r²SCAN gives a neutral vacant Co site in Co3Fe4Mn (R-3m) (32-atom cell) a density of states within about 0.4 eV of the Fermi energy of 0.515 states/eV per atom, a near-E_F spin polarization of -36.45 %, a total magnetization of the cell of 75.61 Bohr magnetons and a largest local spin magnetic moment μ_spin of 3.414 Bohr magnetons. mBEEF gives Ta substituting for Ti in TiS (P63/mmc) (1 in 18) a density of states within about 0.4 eV of the Fermi energy of 0.593 states/eV per atom.